Computed values

crystal, symmetry, theory, calculated E_gap [eV]
BaLu2O4, #63, HSEsol, 4.28